First-principles data

Q: What does r²SCAN+D4 give for CPNCl2 (space group P21)?
A: The D_calc is 1.78 g/cm^3.

Q: What does r²SCAN+rVV10 give for CuCsCl₃ (space group I4/mcm)?
A: The D_calc is 3.99 g/cm^3, the E_compound − E_competing phases is -21 meV atom⁻¹, the cohesion energy is 3.24 eV atom⁻¹ and the D(E_F) is 0.16 per eV per atom.

Task: estimate the r²SCAN result for Ni₂UH₆ (space group P6/mmm) (non-spin-polarized).
Answer: D_calc 9.20 g/cm^3, cohesion energy 3.37 eV atom⁻¹ and D(E_F) 0.803 per eV per atom

Task: estimate the r²SCAN result for Na2CdF4 (space group I-42d).
Answer: total magnetic moment per atom 0.00 μB per atom

Q: What does r²SCAN+U+rVV10 give for Mn3O5 (space group C2/c)?
A: The V/N is 10.1 Å³/atom.

Task: estimate the HSE result for Mn₂SeS (space group Pmc2₁).
Answer: calculated lowest direct bandgap 3.58 eV and D_calc 3.83 g/cm^3

Q: What does r²SCAN+U give for Lu2CoGaO6 (space group P21/c)?
A: The D_calc is 9.27 g/cm^3 and the E_compound − E_competing phases is 27 meV atom⁻¹.

Q: What does r²SCAN give for CuNaSb (space group P6₃/mmc)?
A: The incompressibility is 36 GPa.

As measured, MoFeSr2O6 (I4/m) has a saturation magnetisation of 0.25 T (298 K).
Q: What does r²SCAN give for double perovskite MoFeSr₂O₆ (space group I4/m)?
A: The maximum atomic magnetic moment μ_max is 3.74 μB, the saturation magnetization is 0.38 T, the abs((N_↑ − N_↓)/(N_↑ + N_↓)) at E_F is 100 % and the lowest energy among non-FM spin configurations, referenced to FM is 123 meV per magnetic atom.

Task: estimate the GGA-PBE result for 2H-WTe₂ (space group P6₃/mmc).
Answer: total magnetic moment per atom 0.00 μB per atom

Q: What does r²SCAN give for BiIn₂CdAu₂ (space group R3m)?
A: The V/N is 24.9 Å³/atom.

Measurements on In2Se3 (α) find a band gap of 1.2 eV.
Task: estimate the GW (G0W0@r²SCAN) result for In₂Se₃ (space group Cc).
Answer: calculated VBM–CBM gap 1.81 eV

Task: estimate the GGA-PBE result for KNO₃ (space group P3₁).
Answer: total magnetic moment per atom 0.00 μB per atom

Task: estimate the r²SCAN result for InAu₂EuO₄ (space group P2/m).
Answer: V/N 16.2 Å³/atom

Task: estimate the HSE result for LiK₂PS₄ (space group P4̄2m).
Answer: V/N 44.0 Å³/atom

Task: estimate the r²SCAN result for Co₂Fe₅Mn₂Th₃ (space group C2/m).
Answer: formation energy per atom 0.00 eV atom⁻¹

Task: estimate the r²SCAN result for AlMnSi (space group P4/nmm).
Answer: V/N 11.9 Å³/atom

Q: What does GGA-PBE give for NaBrF₄ (space group I4/mcm)?
A: The incompressibility is 25 GPa.

Task: estimate the r²SCAN+U result for NiTeO₃·H₂O (space group Cmc2₁).
Answer: D_calc 3.98 g/cm^3 and E_compound − E_competing phases 18 meV atom⁻¹

Q: What does r²SCAN give for TaCuRb₂Se₄ (space group Fddd)?
A: The D_calc is 4.82 g/cm^3, the E_compound − E_competing phases is 8 meV atom⁻¹ and the cohesion energy is 4.06 eV atom⁻¹.

Task: estimate the r²SCAN result for Ti₄NiBN₄ (space group P4/nmm).
Answer: incompressibility 277 GPa

Task: estimate the r²SCAN+rVV10 result for AcNaRb₂Cl₆ (space group Fm3̄m).
Answer: D_calc 3.17 g/cm^3, E_compound − E_competing phases 106 meV atom⁻¹ and cohesion energy 3.88 eV atom⁻¹

Task: estimate the r²SCAN+rVV10 result for CuKTe (space group P6₃/mmc).
Answer: D_calc 4.56 g/cm^3, E_compound − E_competing phases 2 meV atom⁻¹ and cohesion energy 3.21 eV atom⁻¹

Task: estimate the r²SCAN result for CeY3S6 (space group P21/m) (remark: the magnetic order is undecided).
Answer: maximum atomic magnetic moment μ_max 0.99 μB, saturation magnetization 0.05 T and lowest energy among non-FM spin configurations, referenced to FM 0.0 meV per magnetic atom